First-principles data

Calculations on LiInSSe (I212121) (-1.5% uniaxial strain along [100]) with PBEsol yield an E_strained − E_unstrained of 0.350 meV per atom and a tension-positive uniaxial stress of -0.306 GPa. Calculations on C2InMgTi4 (P-6m2) with r2SCAN yield a density of 4.828 g/cc, an average nearest-neighbor distance ⟨dNN⟩ of 2.354 Å, an a of 3.112 Å, a c of 14.55 Å and an avg. NN distance at the Mg site (12 neighbors) of 3.137 Å. Calculations on InMgPt2 (I4/mmm) with PBEsol yield a frequency of the lowest Γ-point optical mode (negative values denote imaginary frequencies) of 82.45 cm^-1, a ρph(300 K) in the ab plane of 6.001 μΩ·cm, a ρc (phonon-limited, 300 K) of 2.507 μΩ·cm, an e-ph coupling constant of 0.165 and an electron mean free path at room temperature of 34.15 nm. With PBEsol, we obtain for Nb3Zn (Pm-3m) (remark: doubtful: the cell is unstable against strain in DFT) a single-crystal elastic constant C11 of 120.2 GPa, a single-crystal elastic constant C12 of 194.5 GPa and a single-crystal elastic constant C44 of 61.56 GPa.